Computed values

Compound, Symmetry, Theory, Result
orthorhombic SrCaGe, Pnma, r2SCAN, rms vibrational amplitude of Ge in the a direction at 298 K 0.107 Å; root-mean-square displacement of germanium atoms along b at 298 K 0.103 Å; r.m.s. amplitude of thermal vibration of Ge along the c-axis at T = 298 K 0.104 Å
monoclinic Na2AgF4, P21/c, r2SCAN, rms vibrational amplitude of F in the a direction at 298 K 0.139 Å; root-mean-square displacement of fluorine atoms along b at 298 K 0.129 Å; r.m.s. amplitude of thermal vibration of F along the c-axis at T = 298 K 0.136 Å
Cu2HgSiSe4, Pmn21, r2SCAN, rms vibrational amplitude of Si in the a direction at 298 K 0.096 Å; root-mean-square displacement of silicon atoms along b at 298 K 0.095 Å; r.m.s. amplitude of thermal vibration of Si along the c-axis at T = 298 K 0.092 Å; rms vibrational amplitude of Se in the a direction at 298 K 0.107 Å; root-mean-square displacement of selenium atoms along b at 298 K 0.108 Å; r.m.s. amplitude of thermal vibration of Se along the c-axis at T = 298 K 0.101 Å
monoclinic Na3Al(HPO4)(PO4)(OH), C2/m, r2SCAN, rms vibrational amplitude of Na in the a direction at 298 K 0.149 Å; root-mean-square displacement of sodium atoms along b at 298 K 0.134 Å; r.m.s. amplitude of thermal vibration of Na along the c-axis at T = 298 K 0.171 Å; rms vibrational amplitude of Al in the a direction at 298 K 0.077 Å; root-mean-square displacement of aluminum atoms along b at 298 K 0.066 Å; r.m.s. amplitude of thermal vibration of Al along the c-axis at T = 298 K 0.079 Å
monoclinic ZrPN3, C2/c, r2SCAN, rms vibrational amplitude of Zr in the a direction at 298 K 0.073 Å; root-mean-square displacement of zirconium atoms along b at 298 K 0.059 Å; r.m.s. amplitude of thermal vibration of Zr along the c-axis at T = 298 K 0.058 Å; rms vibrational amplitude of P in the a direction at 298 K 0.050 Å; root-mean-square displacement of phosphorus atoms along b at 298 K 0.056 Å; r.m.s. amplitude of thermal vibration of P along the c-axis at T = 298 K 0.052 Å
TlBe2(BO3)F2, R32, r2SCAN, r.m.s. amplitude of thermal vibration of Tl along the c-axis at T = 298 K 0.168 Å; root-mean-square displacement of thallium perpendicular to the c axis at 298 K 0.148 Å; r.m.s. amplitude of thermal vibration of Be along the c-axis at T = 298 K 0.133 Å; root-mean-square displacement of beryllium perpendicular to the c axis at 298 K 0.078 Å; r.m.s. amplitude of thermal vibration of B along the c-axis at T = 298 K 0.136 Å; root-mean-square displacement of boron perpendicular to the c axis at 298 K 0.063 Å
monoclinic lanthanum calcium borate (CaLa2B10O19), C2, r2SCAN, rms vibrational amplitude of B in the a direction at 298 K 0.069 Å; root-mean-square displacement of boron atoms along b at 298 K 0.071 Å; r.m.s. amplitude of thermal vibration of B along the c-axis at T = 298 K 0.074 Å; rms vibrational amplitude of O in the a direction at 298 K 0.077 Å; root-mean-square displacement of oxygen atoms along b at 298 K 0.085 Å; r.m.s. amplitude of thermal vibration of O along the c-axis at T = 298 K 0.084 Å
Ca2NiPtO6, P21/c, r2SCAN+U, rms vibrational amplitude of Ca in the a direction at 298 K 0.088 Å; root-mean-square displacement of calcium atoms along b at 298 K 0.083 Å; r.m.s. amplitude of thermal vibration of Ca along the c-axis at T = 298 K 0.089 Å; rms vibrational amplitude of Ni in the a direction at 298 K 0.071 Å; root-mean-square displacement of nickel atoms along b at 298 K 0.070 Å; r.m.s. amplitude of thermal vibration of Ni along the c-axis at T = 298 K 0.068 Å
monoclinic Mn3Cr3O8, C2/m, r2SCAN+U, rms vibrational amplitude of Mn in the a direction at 298 K 0.070 Å; root-mean-square displacement of manganese atoms along b at 298 K 0.071 Å; r.m.s. amplitude of thermal vibration of Mn along the c-axis at T = 298 K 0.068 Å; rms vibrational amplitude of Cr in the a direction at 298 K 0.061 Å; root-mean-square displacement of chromium atoms along b at 298 K 0.061 Å; r.m.s. amplitude of thermal vibration of Cr along the c-axis at T = 298 K 0.060 Å
hexagonal gallium monosulfide (GaS), P-6m2, r2SCAN+rVV10, r.m.s. amplitude of thermal vibration of Ga along the c-axis at T = 298 K 0.110 Å; root-mean-square displacement of gallium perpendicular to the c axis at 298 K 0.100 Å; r.m.s. amplitude of thermal vibration of S along the c-axis at T = 298 K 0.118 Å; root-mean-square displacement of sulfur perpendicular to the c axis at 298 K 0.094 Å
vysotskite (PdS), P42/m, r2SCAN, r.m.s. amplitude of thermal vibration of Pd along the c-axis at T = 298 K 0.076 Å; root-mean-square displacement of palladium perpendicular to the c axis at 298 K 0.078 Å; r.m.s. amplitude of thermal vibration of S along the c-axis at T = 298 K 0.075 Å; root-mean-square displacement of sulfur perpendicular to the c axis at 298 K 0.077 Å
delafossite CuCoO2, R-3m, r2SCAN+U, r.m.s. amplitude of thermal vibration of Cu along the c-axis at T = 298 K 0.055 Å; root-mean-square displacement of copper perpendicular to the c axis at 298 K 0.098 Å; r.m.s. amplitude of thermal vibration of Co along the c-axis at T = 298 K 0.052 Å; root-mean-square displacement of cobalt perpendicular to the c axis at 298 K 0.050 Å; r.m.s. amplitude of thermal vibration of O along the c-axis at T = 298 K 0.059 Å; root-mean-square displacement of oxygen perpendicular to the c axis at 298 K 0.064 Å
orthorhombic CuAlTiS4, Imma, r2SCAN, rms vibrational amplitude of Ti in the a direction at 298 K 0.111 Å; root-mean-square displacement of titanium atoms along b at 298 K 0.107 Å; r.m.s. amplitude of thermal vibration of Ti along the c-axis at T = 298 K 0.102 Å; rms vibrational amplitude of S in the a direction at 298 K 0.081 Å; root-mean-square displacement of sulfur atoms along b at 298 K 0.080 Å; r.m.s. amplitude of thermal vibration of S along the c-axis at T = 298 K 0.084 Å
Al2CS, I-42d, r2SCAN, r.m.s. amplitude of thermal vibration of Al along the c-axis at T = 298 K 0.073 Å; root-mean-square displacement of aluminum perpendicular to the c axis at 298 K 0.071 Å; r.m.s. amplitude of thermal vibration of C along the c-axis at T = 298 K 0.068 Å; root-mean-square displacement of carbon perpendicular to the c axis at 298 K 0.071 Å; r.m.s. amplitude of thermal vibration of S along the c-axis at T = 298 K 0.074 Å; root-mean-square displacement of sulfur perpendicular to the c axis at 298 K 0.068 Å
orthorhombic BaB2S6, Cmce, r2SCAN, rms vibrational amplitude of Ba in the a direction at 298 K 0.123 Å; root-mean-square displacement of barium atoms along b at 298 K 0.106 Å; r.m.s. amplitude of thermal vibration of Ba along the c-axis at T = 298 K 0.210 Å; rms vibrational amplitude of B in the a direction at 298 K 0.095 Å; root-mean-square displacement of boron atoms along b at 298 K 0.100 Å; r.m.s. amplitude of thermal vibration of B along the c-axis at T = 298 K 0.131 Å
orthorhombic BaTm2S4, Pnma, r2SCAN+rVV10, rms vibrational amplitude of S in the a direction at 298 K 0.088 Å; root-mean-square displacement of sulfur atoms along b at 298 K 0.083 Å; r.m.s. amplitude of thermal vibration of S along the c-axis at T = 298 K 0.089 Å
tetragonal Ba2CuWO6, I4/mmm, r2SCAN, r.m.s. amplitude of thermal vibration of O along the c-axis at T = 298 K 0.096 Å; root-mean-square displacement of oxygen perpendicular to the c axis at 298 K 0.086 Å
NaGdGeO4, Pnma, r2SCAN, rms vibrational amplitude of Ge in the a direction at 298 K 0.070 Å; root-mean-square displacement of germanium atoms along b at 298 K 0.077 Å; r.m.s. amplitude of thermal vibration of Ge along the c-axis at T = 298 K 0.070 Å; rms vibrational amplitude of O in the a direction at 298 K 0.092 Å; root-mean-square displacement of oxygen atoms along b at 298 K 0.096 Å; r.m.s. amplitude of thermal vibration of O along the c-axis at T = 298 K 0.089 Å
Mg2In2Se5, P-3m1, r2SCAN+rVV10, r.m.s. amplitude of thermal vibration of Mg along the c-axis at T = 298 K 0.132 Å; root-mean-square displacement of magnesium perpendicular to the c axis at 298 K 0.132 Å; r.m.s. amplitude of thermal vibration of In along the c-axis at T = 298 K 0.130 Å; root-mean-square displacement of indium perpendicular to the c axis at 298 K 0.119 Å; r.m.s. amplitude of thermal vibration of Se along the c-axis at T = 298 K 0.120 Å; root-mean-square displacement of selenium perpendicular to the c axis at 298 K 0.118 Å
3R-Nb2CS2, -, r2SCAN+rVV10, r.m.s. amplitude of thermal vibration of Nb along the c-axis at T = 298 K 0.073 Å; root-mean-square displacement of niobium perpendicular to the c axis at 298 K 0.066 Å; r.m.s. amplitude of thermal vibration of C along the c-axis at T = 298 K 0.080 Å; root-mean-square displacement of carbon perpendicular to the c axis at 298 K 0.068 Å; r.m.s. amplitude of thermal vibration of S along the c-axis at T = 298 K 0.075 Å; root-mean-square displacement of sulfur perpendicular to the c axis at 298 K 0.073 Å
orthorhombic RbDyZnTe3, Cmcm, r2SCAN+rVV10, rms vibrational amplitude of Rb in the a direction at 298 K 0.139 Å; root-mean-square displacement of rubidium atoms along b at 298 K 0.146 Å; r.m.s. amplitude of thermal vibration of Rb along the c-axis at T = 298 K 0.201 Å; rms vibrational amplitude of Dy in the a direction at 298 K 0.101 Å; root-mean-square displacement of dysprosium atoms along b at 298 K 0.135 Å; r.m.s. amplitude of thermal vibration of Dy along the c-axis at T = 298 K 0.108 Å
wurtzite-stannite Ag2ZnGeS4, -, r2SCAN, rms vibrational amplitude of Ge in the a direction at 298 K 0.097 Å; root-mean-square displacement of germanium atoms along b at 298 K 0.101 Å; r.m.s. amplitude of thermal vibration of Ge along the c-axis at T = 298 K 0.097 Å; rms vibrational amplitude of S in the a direction at 298 K 0.119 Å; root-mean-square displacement of sulfur atoms along b at 298 K 0.111 Å; r.m.s. amplitude of thermal vibration of S along the c-axis at T = 298 K 0.112 Å
monoclinic Tl2B2Se7, C2/c, r2SCAN+rVV10, rms vibrational amplitude of Se in the a direction at 298 K 0.155 Å; root-mean-square displacement of selenium atoms along b at 298 K 0.157 Å; r.m.s. amplitude of thermal vibration of Se along the c-axis at T = 298 K 0.153 Å
KBiW2O8, C2/c, r2SCAN, rms vibrational amplitude of K in the a direction at 298 K 0.149 Å; root-mean-square displacement of potassium atoms along b at 298 K 0.138 Å; r.m.s. amplitude of thermal vibration of K along the c-axis at T = 298 K 0.142 Å; rms vibrational amplitude of Bi in the a direction at 298 K 0.099 Å; root-mean-square displacement of bismuth atoms along b at 298 K 0.081 Å; r.m.s. amplitude of thermal vibration of Bi along the c-axis at T = 298 K 0.086 Å